DFT results

crystal & symmetry & case & method & remark & result \\
\hline
ReLiNaI6 & P312 & - & r²SCAN & not the ground state & largest on-site spin moment 2.510 μ_B \\
Fe2SrP2 & I4/mmm & (101) face, d_slab = 7.1 Å & GGA-PBEsol & - & specific surface energy 1.74 J m-2 \\